DFT results

(11-20) Zr4SiC2P surface in P-6m2, no. 187, film thickness 5.0 Å
functional: r²SCAN+SOC
computed energy band gap: 0.00 eV